| Crystal | Symmetry | System | Theory | Remark | Surface energy σ [J/m²] |
|---|---|---|---|---|---|
| CdZr4N6 | C2/m | (131) surface | PBEsol | - | 1.2 |
| AgSbS2(01-12) surface | R-3, No. 148 | - | r2SCAN+rVV10 | - | 0.4 |
| Ba4InO(041) surface | Cmcm, No. 63 | - | r2SCAN+rVV10 | - | 0.5 |
| NdCrB4(130) surface | Cmmm, No. 65 | - | r2SCAN | - | 2.5 |
| Ti5N2 | C2/c | (310) surface | r2SCAN | - | 2.5 |
| Cs3AsTe3(101) surface | P21/c, No. 14 | - | r2SCAN+rVV10 | - | 0.3 |
| MgTe(10-13) surface | P63/mmc, No. 194 | - | r2SCAN+rVV10 | - | 0.6 |
| In4As3Te(112) surface | I-42m, No. 121 | - | r2SCAN+rVV10 | - | 0.4 |
| Cs2AlBi2 | Pnma | (210) surface | r2SCAN+rVV10 | - | 0.2 |
| Li5Au5Sb(0001) surface | P3m1, No. 156 | - | r2SCAN+rVV10 | - | 0.7 |
| CaZrSiF2(01-12) surface | P3m1, No. 156 | - | r2SCAN | may be polar | 0.7 |
| In3SbTe2(103) surface | Immm, No. 71 | - | r2SCAN+rVV10 | - | 0.4 |
| defect chalcopyrite CdAl2Te4(100) surface | - | - | r2SCAN+rVV10 | - | 0.6 |
| Ta2NbB2(301) surface | P4/mbm, No. 127 | - | r2SCAN | - | 3.4 |
| Tl3SbS3 | R3m | (0001) surface | r2SCAN+rVV10 | - | 0.3 |
| γ-TaON(100) surface | - | - | r2SCAN | - | 1.1 |
| LiAgGa2S4(101) surface | I-4, No. 82 | - | r2SCAN+rVV10 | - | 0.7 |
| ScZrNi4B4C2 | P4/mmm | (110) surface, no spin | r2SCAN | - | 2.0 |
| CaLaNd2Te4(001) surface | P4/mmm, No. 123 | - | r2SCAN | - | 0.4 |
| CaLaAg2O4(102) surface | P4/mmm, No. 123 | - | r2SCAN | - | 0.4 |
| InN(010) surface | Pbam, No. 55 | - | r2SCAN | - | 1.3 |
| TaW(110) surface | P4/nmm, No. 129 | - | r2SCAN | - | 3.1 |
| In8AsO8(111) surface | Fm-3m, No. 225 | - | PBEsol | - | 0.4 |
| Ta2VIr3Ge3(051) surface | Imm2, No. 44 | - | r2SCAN | may be polar | 2.4 |